The recoil ejection of Hf from the surface of monoclinic HfO₂ (1̄11) slab, initially bare and then modified by exchanging O for 2 F (3.1 per nm²) (kick along the outward normal to the Hf atom, which has 4 Hf-O and 3 Hf-F bonds to the surface and lies 1.78 Å below the highest atom, 1.31 nm² cell at 0 K, one trajectory after a recoil of 23.71 eV, the departing fragment being the kicked atoms with any ligands that hung on them, less any that have broken away) was studied in r2SCAN molecular dynamics, where its spin moment integrated in the departing fragment's atomic spheres at 10.21 fs equals 0.00 μ_B, its spin moment integrated in the departing fragment's atomic spheres at 21.79 fs equals 0.00 μ_B, its spin moment integrated in the departing fragment's atomic spheres at 34.71 fs equals 0.00 μ_B, its spin moment integrated in the departing fragment's atomic spheres at 46.87 fs equals 0.00 μ_B, its spin moment integrated in the departing fragment's atomic spheres at 63.83 fs equals 0.00 μ_B and its spin moment integrated in the departing fragment's atomic spheres at 85.08 fs equals 0.00 μ_B.
Within r2SCAN molecular dynamics, the recoil ejection of Ti(OH) from the surface of hydroxylated anatase TiO2(001), with 4.7 terminal OH per nm² (kick along the outward normal to the group Ti(OH) as a whole, which has 4 Ti-O bonds to the surface and whose Ti lies 2.25 Å below the highest atom, 1.28 nm² cell at 0 K, one trajectory after a recoil of 16.73 eV, the departing fragment being the kicked atoms with any ligands that hung on them, less any that have broken away) is found to have a spin moment integrated in the departing fragment's atomic spheres at 7.63 fs of 0.00 μ_B, a spin moment integrated in the departing fragment's atomic spheres at 15.18 fs of 0.00 μ_B, a spin moment integrated in the departing fragment's atomic spheres at 24.36 fs of 0.00 μ_B, a spin moment integrated in the departing fragment's atomic spheres at 34.78 fs of 0.00 μ_B, a spin moment integrated in the departing fragment's atomic spheres at 48.9 fs of 0.00 μ_B and a spin moment integrated in the departing fragment's atomic spheres at 67.44 fs of 0.00 μ_B.